Computed values

compound; symmetry; theory; V/N [Å3/atom]
TlPu(CO3)2; #15; DFT (r2SCAN); 14.4
Fe3Rh3Pd2; #71; DFT (r2SCAN); 13.9